1. BN (P$\bar{6}$m2, no. 187), freestanding sheet, 3 layers: r2SCAN+rVV10 ionization potential 6.02 eV
2. As$_2$Be$_2$Ca (P$\bar{3}$m1, no. 164), (11$\bar{2}$0) surface plane, 7.7 Å film: PBEsol+D3(BJ) ionization potential 4.12 eV
3. HfO$_2$ (C2/m, no. 12), (100) surface plane, 18.9 Å film: DFT (PBE) ionization potential 5.65 eV
4. cotunnite-type BaH$_2$, (001) surface plane, 3.9 Å film: DFT (PBE) ionization potential 3.74 eV
5. HfS$_8$Sn$_3$ (P$\bar{3}$m1, no. 164), freestanding sheet, 2 layers: r2SCAN+D3(BJ) ionization potential 7.05 eV
6. ordered Cd$_{0.5}$Zn$_{0.5}$Se (Cm, no. 8), (010) surface plane, 4.1 Å film: DFT (PBEsol) ionization potential 5.95 eV
7. BiSbSeTe$_2$ (R3m, no. 160), freestanding sheet, 2 layers: PBE+D3(BJ) (remark: doubtful) ionization potential 4.96 eV
8. AgLaO$_2$ (R$\bar{3}$m, no. 166), (11$\bar{2}$0) surface plane, 7.6 Å film: PBE+D3 ionization potential 4.19 eV
9. Li2TaSbO6 (R-3), (11-20) surface, 5.2 Å film: HSE06@PBE ionization potential 7.91 eV
10. O$_2$Zr (P4$_2$/nmc, no. 137), (100) surface plane, 10.7 Å film: DFT (PBE) ionization potential 5.58 eV
11. ordered Ga$_{0.8}$Al$_{0.2}$As (I$\bar{4}$, no. 82), (100) surface plane, 13.6 Å film: DFT (PBE) ionization potential 4.45 eV
12. Hf$_2$S$_6$Ti (C2/m, no. 12), freestanding sheet, 2 layers: r2SCAN+D3(BJ) ionization potential 6.49 eV
13. Hg2Zn3S5 (R3m), (11-20) surface, 7.8 Å film: DFT-LDA ionization potential 5.96 eV
14. BS$_4$V (I$\bar{4}$, no. 82), (100) surface plane, 10.1 Å film: DFT (PBE) ionization potential 5.23 eV
15. InSb3Se2STe3, sheet: HSE06@PBE (remark: doubtful) ionization potential 5.56 eV
16. wurtzite GaP (P63mc), (10-10) surface, 16.8 Å film: revPBE ionization potential 5.12 eV; vs experiment: GaP (F-43m): ionisation energy = 6.05 eV